Simulation summary

Q: What does HSE06 hybrid DFT give for the (110) surface of Pd3Se in Cmcm (9.1 Å film)?
A: The calculated band gap is 0.00 eV.

Q: What does HSE06 hybrid DFT give for Ti₄In in Immm?
A: The calculated band gap is 0.00 eV.